Simulation summary

| crystal | symmetry | case | theory | remark | ΔE_sub [eV] |
|---|---|---|---|---|---|
| tin zinc oxide Sn3ZnO4 | Amm2, No. 38 | substitutional antimony impurity at the zinc site (Sb_Zn) (site 1 of 2), 1 in 4 | optB86b-vdW | doubtful: it includes the strain energy of another functional's geometry | 0.30 |
| L12 CoPt3 | - | substitutional nickel impurity at the platinum site (Ni_Pt), 1 in 24 | PBEsol | - | 0.03 |
| Zr2InN | P63/mmc | Si substituting for In, 1 in 8 | HSE06 | - | 0.32 |
| Ra2TeF2 | I4/mmm, No. 139 | substitutional antimony impurity at the tellurium site (Sb_Te), 1 in 5 | BEEF-vdW | doubtful: the cell's symmetry or starting geometry may have kept it from a lower structure | 2.40 |
| LaIrPdAs2 | P4/nmm | Pb substituting for As (5-fold site), 1 in 16 | HSE06 | doubtful: it includes the strain energy of another functional's geometry | 1.24 |
| calcium silver zinc silicide CaAgZnSi2 | I-4m2, No. 119 | substitutional cadmium impurity at the silver site (Cd_Ag), 1 in 5 | LDA | doubtful: it includes the strain energy of another functional's geometry | 0.61 |
| CuHg2GaTe4 | I-42m | P substituting for Te, 1 in 16 | r2SCAN+D3(BJ)+SOC | doubtful: it includes the strain energy of another functional's geometry | 0.50 |
| magnesium gallium tin nitride MgGa2SnN4 | I-42m, No. 121 | substitutional bismuth impurity at the tin site (Bi_Sn), 1 in 4 | PET-OMat-S (machine-learned potential) | - | 2.47 |
| Hf2CN | Pmm2, No. 25 | substitutional sulfur impurity at the nitrogen site (S_N) (site 3 of 4), 1 in 8 | LDA | doubtful: it includes the strain energy of another functional's geometry | 2.80 |
| HfFeAl5 intermetallic | P4/mmm, No. 123 | substitutional molybdenum impurity at the iron site (Mo_Fe), 1 in 4 | MACE-MPA-0 (machine-learned potential) | - | 1.74 |
| Zr6RuBi2 intermetallic | P31m, No. 157 | substitutional niobium impurity at the zirconium site (Nb_Zr) (14-fold site), 1 in 18 | PBEsol | - | 0.60 |
| Au | Fm-3m | Zr substituting for Au, 1 in 27 | vdW-DF2 | doubtful: it includes the strain energy of another functional's geometry | -1.37 |
| Sr2MgPoO6 | C2/m | Bi substituting for Po, 1 in 4 | r2SCAN | - | 1.34 |
| titanium palladium sulfide Ti4PdS8 | C2/m, No. 12 | substitutional phosphorus impurity at the sulfur site (P_S) (site 1 of 3), 1 in 16 | r2SCAN | - | 1.52 |
| Ga7N3P4 | Cm | Si substituting for Ga (site 4 of 7), 1 in 21 | r2SCAN | - | -0.06 |
| ZrS2I2 | - | substitutional arsenic impurity at the sulfur site (As_S) (site 2 of 2) in a sheet, 1 in 12 | PBEsol | - | 1.53 |
| chalcopyrite CuGaTe2 | I-42d | Cr substituting for Ga, 1 in 10 | HSE06 | - | 1.08 |
| vanadium oxide VO3 | C2/m, No. 12 | substitutional fluorine impurity at the oxygen site (F_O) (site 4 of 6), 1 in 24 | rVV10 | - | -0.54 |
| CaMg2La intermetallic | Fm-3m, No. 225 | substitutional scandium impurity at the calcium site (Sc_Ca), 1 in 8 | BEEF-vdW | doubtful: it includes the strain energy of another functional's geometry | 0.30 |
| Pb4S3Se | Cmmm, No. 65 | substitutional phosphorus impurity at the sulfur site (P_S) (site 3 of 3), 1 in 12 | PBEsol | - | 1.73 |
| In3Ga2AsSb4 | P1, No. 1 | substitutional lead impurity at the indium site (Pb_In) (next to 1 As and 3 Sb), 1 in 9 | r2SCAN+rVV10 | doubtful | 1.11 |
| Sr2CuZn7 intermetallic | C222, No. 21 | substitutional lithium impurity at the zinc site (Li_Zn) (site 4 of 5), 1 in 21 | SevenNet-0 (machine-learned potential) | - | 0.34 |
| A15 Cr3Ge | - | substitutional gallium impurity at the germanium site (Ga_Ge), 1 in 8 | SCAN+rVV10 | doubtful: it includes the strain energy of another functional's geometry | 0.35 |
| YZrCo2 intermetallic | P4/mmm, No. 123 | substitutional tungsten impurity at the zirconium site (W_Zr), 1 in 8 | r2SCAN+rVV10 | - | 1.41 |
| Ga3Al2BAs6 | P1, No. 1 | substitutional silicon impurity at the aluminum site (Si_Al) (site 1 of 2), 1 in 4 | r2SCAN | - | 1.89 |
| WZ InP | - | substitutional germanium impurity at the phosphorus site (Ge_P), 1 in 18 | HSE06 | doubtful: it includes the strain energy of another functional's geometry | 1.98 |
| yttrium platinum telluride Y5PtTe4 | Fmmm, No. 69 | substitutional lutetium impurity at the yttrium site (Lu_Y) (next to 6 Te), 1 in 15 | optB88-vdW | doubtful: it includes the strain energy of another functional's geometry | 0.53 |
| Ti3Se5 | P-1 | I substituting for Se (site 3 of 5), 1 in 20 | r2SCAN | - | 0.96 |
| chalcopyrite ZnGeP2 | - | substitutional tungsten impurity at the germanium site (W_Ge), 1 in 10 | r2SCAN+rVV10 | - | 1.98 |
| Zr6RhBi2 | P-62m | Pb substituting for Bi, 1 in 6 | PBEsol | - | 0.49 |
| L12 Ag3In | - | substitutional palladium impurity at the indium site (Pd_In), 1 in 8 | PBEsol | doubtful | -0.13 |
| ScTiNi intermetallic | Pnma, No. 62 | substitutional tantalum impurity at the scandium site (Ta_Sc), 1 in 8 | PBEsol | - | 0.79 |